compound & space group & theory & result \\
\hline
monoclinic gallium(III) sulfide & - & DFT-r2SCAN & electrons per atom (filled shells, Ga 4s) 1.0; band centre from the valence band top (filled shells, Ga 4s) -7.59 eV; electrons per atom (filled shells, Ga 4p) 1.7; electrons per atom (filled shells, S 3p) 4.6; band centre from the valence band top (filled shells, S 3p) -2.61 eV \\
ThPaNi2As2 & P-3m1 & DFT-r2SCAN & electrons per atom (filled shells, Pa 5f) 1.6; band centre from the Fermi level (filled shells, Pa 5f) -1.43 eV; electrons per atom (filled shells, Ni 3d) 8.8; band centre from the Fermi level (filled shells, Ni 3d) -2.43 eV; electrons per atom (filled shells, As 4s) 1.4; band centre from the Fermi level (filled shells, As 4s) -11.87 eV \\
CsO12P4Y & #14 & DFT-r2SCAN & electrons per atom (filled shells, O 2p) 5.0; band centre from the valence band top (filled shells, O 2p) -2.66 eV \\
Cl6GdK3 & #14 & r²SCAN+rVV10 & electrons per atom (filled shells, K 3p) 6.0; band centre from the valence band top (filled shells, K 3p) -10.94 eV; electrons per atom (filled shells, Gd 5d) 1.6; electrons per atom (filled shells, Gd 4f) 7.1; band centre from the valence band top (filled shells, Gd 4f) -2.68 eV; electrons per atom (filled shells, Cl 3p) 5.6 \\
Sr2Zn2In & Cmmm & DFT-r2SCAN & electrons per atom (filled shells, Zn 3d) 10; band centre from the Fermi level (filled shells, Zn 3d) -7.42 eV; electrons per atom (filled shells, In 5s) 1.7; band centre from the Fermi level (filled shells, In 5s) -5.12 eV; electrons per atom (filled shells, In 5p) 3.1; band centre from the Fermi level (filled shells, In 5p) -1.26 eV \\
CuLa2Pd4Si3 & #115 & DFT-r2SCAN & electrons per atom (filled shells, Cu 3d) 9.7; band centre from the Fermi level (filled shells, Cu 3d) -2.69 eV; electrons per atom (filled shells, Si 3p) 2.9; band centre from the Fermi level (filled shells, Si 3p) -3.10 eV \\
NSn2Sr4 & #141 & DFT-r2SCAN & electrons per atom (filled shells, Sn 5s) 1.7; band centre from the Fermi level (filled shells, Sn 5s) -7.14 eV; electrons per atom (filled shells, Sn 5p) 3.7; band centre from the Fermi level (filled shells, Sn 5p) -1.84 eV; electrons per atom (filled shells, N 2p) 4.9; band centre from the Fermi level (filled shells, N 2p) -1.99 eV \\
AuSb2Y6 & #189 & r²SCAN+rVV10 & electrons per atom (filled shells, Sb 5p) 3.8; band centre from the Fermi level (filled shells, Sb 5p) -3.26 eV \\
GeO2 & C2/c & DFT-r2SCAN & electrons per atom (filled shells, Ge 4s) 0.5; band centre from the valence band top (filled shells, Ge 4s) -7.35 eV; electrons per atom (filled shells, Ge 4p) 0.9; band centre from the valence band top (filled shells, Ge 4p) -3.81 eV; electrons per atom (filled shells, O 2p) 5.0; band centre from the valence band top (filled shells, O 2p) -1.91 eV \\
TlMnTiS3 & Cmcm & DFT-r2SCAN & electrons per atom (filled shells, Tl 6s) 1.9; band centre from the Fermi level (filled shells, Tl 6s) -5.46 eV; electrons per atom (filled shells, Tl 6p) 1.0; electrons per atom (filled shells, Mn 3d) 5.4; band centre from the Fermi level (filled shells, Mn 3d) -3.20 eV; electrons per atom (filled shells, Ti 3d) 2.7 \\
Cs2InAs & Amm2 & r²SCAN+rVV10 & electrons per atom (filled shells, Cs 5p) 5.9; band centre from the valence band top (filled shells, Cs 5p) -9.96 eV; electrons per atom (filled shells, In 5s) 1.5; band centre from the valence band top (filled shells, In 5s) -4.51 eV; electrons per atom (filled shells, In 5p) 1.9; electrons per atom (filled shells, As 4s) 1.7 \\
AcBN2 & #2 & DFT-r2SCAN & electrons per atom (filled shells, N 2p) 4.0; band centre from the valence band top (filled shells, N 2p) -2.49 eV \\
As3La2PPt4 & #115 & DFT-r2SCAN & electrons per atom (filled shells, La 5d) 2.1; band centre from the Fermi level (filled shells, La 5d) -3.20 eV; electrons per atom (filled shells, La 4f) 0.2; band centre from the Fermi level (filled shells, La 4f) -2.12 eV; electrons per atom (filled shells, Pt 5d) 8.8; band centre from the Fermi level (filled shells, Pt 5d) -3.96 eV \\
MoNi9Si2 & #123 & DFT-r2SCAN & electrons per atom (filled shells, Mo 4d) 5.4; band centre from the Fermi level (filled shells, Mo 4d) -3.90 eV; electrons per atom (filled shells, Ni 3d) 8.8; band centre from the Fermi level (filled shells, Ni 3d) -2.51 eV; electrons per atom (filled shells, Si 3p) 3.1; band centre from the Fermi level (filled shells, Si 3p) -5.28 eV \\
Sc4SiTe & #15 & DFT-r2SCAN & electrons per atom (filled shells, Te 5p) 4.5; band centre from the Fermi level (filled shells, Te 5p) -4.65 eV \\
C7H15BF3N3O3S & #2 & r²SCAN+rVV10 & electrons per atom (filled shells, C 2p) 2.7; band centre from the valence band top (filled shells, C 2p) -5.06 eV; electrons per atom (filled shells, H 1s) 0.7; band centre from the valence band top (filled shells, H 1s) -4.37 eV; electrons per atom (filled shells, B 2p) 2.5; band centre from the valence band top (filled shells, B 2p) -0.91 eV \\
Ag4Au5Sn & #123 & DFT-r2SCAN & electrons per atom (filled shells, Ag 4d) 9.9; band centre from the Fermi level (filled shells, Ag 4d) -4.64 eV; electrons per atom (filled shells, Au 5d) 9.8; band centre from the Fermi level (filled shells, Au 5d) -4.39 eV; electrons per atom (filled shells, Sn 5s) 1.7; band centre from the Fermi level (filled shells, Sn 5s) -6.87 eV \\
Ca3Ga3Ge2 & #63 & DFT-r2SCAN & electrons per atom (filled shells, Ge 4p) 3.4; band centre from the Fermi level (filled shells, Ge 4p) -3.00 eV \\
Rb6HgO2 & P-31m & r²SCAN+rVV10 & electrons per atom (filled shells, Rb 4p) 6.0; band centre from the Fermi level (filled shells, Rb 4p) -12.22 eV; electrons per atom (filled shells, Hg 5d) 10; band centre from the Fermi level (filled shells, Hg 5d) -7.79 eV; electrons per atom (filled shells, O 2p) 5.3; band centre from the Fermi level (filled shells, O 2p) -1.41 eV \\
Ag2HgGeO4 & Fmm2 & DFT-r2SCAN & electrons per atom (filled shells, Ge 4p) 1.0; band centre from the Fermi level (filled shells, Ge 4p) -4.75 eV; electrons per atom (filled shells, O 2p) 5.1; band centre from the Fermi level (filled shells, O 2p) -3.34 eV \\
Cl3Gd3O6W & #176 & DFT-r2SCAN & electrons per atom (filled shells, Gd 5d) 1.1; band centre from the valence band top (filled shells, Gd 5d) -2.81 eV; electrons per atom (filled shells, Gd 4f) 7.1; band centre from the valence band top (filled shells, Gd 4f) -2.96 eV; electrons per atom (filled shells, W 5d) 3.0; band centre from the valence band top (filled shells, W 5d) -4.58 eV \\
CeO5V2 & #63 & r²SCAN+U & electrons per atom (filled shells, O 2p) 4.9; band centre from the valence band top (filled shells, O 2p) -4.72 eV \\
PtRhZr4 & #97 & DFT-r2SCAN & electrons per atom (filled shells, Zr 4d) 3.0; band centre from the Fermi level (filled shells, Zr 4d) -1.63 eV; electrons per atom (filled shells, Rh 4d) 8.3; band centre from the Fermi level (filled shells, Rh 4d) -2.96 eV; electrons per atom (filled shells, Pt 5d) 8.8; band centre from the Fermi level (filled shells, Pt 5d) -4.30 eV \\
Pr3Si2S8Br & C2/c & DFT-r2SCAN & electrons per atom (filled shells, Pr 5d) 1.7; electrons per atom (filled shells, Si 3p) 2.2; electrons per atom (filled shells, S 3p) 4.7; band centre from the valence band top (filled shells, S 3p) -2.03 eV; electrons per atom (filled shells, Br 4p) 5.5; band centre from the valence band top (filled shells, Br 4p) -1.52 eV \\
Ag2RhY & #123 & DFT-r2SCAN & electrons per atom (filled shells, Y 4d) 2.1; band centre from the Fermi level (filled shells, Y 4d) -3.38 eV; electrons per atom (filled shells, Rh 4d) 8.6; band centre from the Fermi level (filled shells, Rh 4d) -2.58 eV; electrons per atom (filled shells, Ag 4d) 9.8; band centre from the Fermi level (filled shells, Ag 4d) -5.75 eV \\
AmCr2La3O12V2 & #3 & r²SCAN+U & electrons per atom (filled shells, O 2p) 4.9; band centre from the valence band top (filled shells, O 2p) -4.34 eV \\
IrTa2Te6 & #12 & r²SCAN+rVV10 & electrons per atom (filled shells, Te 5p) 4.1; band centre from the Fermi level (filled shells, Te 5p) -3.10 eV \\
Sc2Te2S2O13 & P-1 & DFT-r2SCAN & electrons per atom (filled shells, Sc 3d) 1.1; band centre from the valence band top (filled shells, Sc 3d) -3.45 eV; electrons per atom (filled shells, Te 5s) 1.4; band centre from the valence band top (filled shells, Te 5s) -7.66 eV; electrons per atom (filled shells, Te 5p) 1.9; band centre from the valence band top (filled shells, Te 5p) -3.84 eV \\
C3Ga3Mo4Ti2 & #15 & DFT-r2SCAN & electrons per atom (filled shells, Ga 4p) 2.2; band centre from the Fermi level (filled shells, Ga 4p) -3.37 eV; electrons per atom (filled shells, C 2p) 3.1; band centre from the Fermi level (filled shells, C 2p) -5.17 eV \\
C11H13ClN2O5S & #2 & r²SCAN+rVV10 & electrons per atom (filled shells, C 2p) 2.8; band centre from the valence band top (filled shells, C 2p) -4.96 eV; electrons per atom (filled shells, H 1s) 0.7; band centre from the valence band top (filled shells, H 1s) -5.30 eV; electrons per atom (filled shells, O 2p) 4.5; band centre from the valence band top (filled shells, O 2p) -3.50 eV \\
HfPdRhSn & #216 & DFT-r2SCAN & electrons per atom (filled shells, Hf 5d) 2.8; band centre from the Fermi level (filled shells, Hf 5d) -3.25 eV; electrons per atom (filled shells, Rh 4d) 8.4; band centre from the Fermi level (filled shells, Rh 4d) -2.81 eV; electrons per atom (filled shells, Pd 4d) 9.3; band centre from the Fermi level (filled shells, Pd 4d) -3.93 eV \\
NbSb2Si2Ta & #99 & DFT-r2SCAN & electrons per atom (filled shells, Ta 5d) 4.4; band centre from the Fermi level (filled shells, Ta 5d) -3.01 eV; electrons per atom (filled shells, Nb 4d) 4.6; band centre from the Fermi level (filled shells, Nb 4d) -2.87 eV; electrons per atom (filled shells, Si 3p) 2.7; band centre from the Fermi level (filled shells, Si 3p) -4.35 eV \\